First-principles data

## Ca2Er6P7 (space group Fm-3m)
r2SCAN meta-GGA results
ΔEf: -1.5 eV per atom